Computed values

## tetragonal LaC2 [I4/mmm]
r2SCAN results
G-modulus: 39 GPa
elastic modulus (E): 103 GPa

## NiNdSb [F-43m]
r2SCAN results
G-modulus: 49 GPa
elastic modulus (E): 125 GPa

## CsCl-type ZnSc
r2SCAN+rVV10 results
G-modulus: 52 GPa
elastic modulus (E): 130 GPa

## NiCo2S4 [Fd-3m]
r2SCAN+rVV10 results
G-modulus: 61 GPa
elastic modulus (E): 160 GPa

## rocksalt LuTe [Fm-3m]
r2SCAN+rVV10 results
G-modulus: 24 GPa
elastic modulus (E): 66 GPa

## Hf<sub>3</sub>CS<sub>3</sub> [P2<sub>1</sub>/m]
r2SCAN results
G-modulus: 74 GPa
elastic modulus (E): 178 GPa

## half-Heusler LiCdP [F-43m]
r2SCAN results
G-modulus: 40 GPa
elastic modulus (E): 98 GPa

## IrMoTa<sub>2</sub> [P4<sub>2</sub>/mmc]
r2SCAN results
G-modulus: 120 GPa
elastic modulus (E): 313 GPa